SOGGA11 predicts that Cd5S3SeTe [R3m] has a DOS within ~0.2 eV of EF of 0.104 states/eV per atom. PBEsol gives W3VCrN5 [R3m] (at 1.5 GPa) (remark: not the ground state) a DOS within ~0.2 eV of EF of 0.616 states/eV per atom, a spin polarization around the Fermi energy of 13.60 % and a max. atomic spin moment ms of 2.362 μB.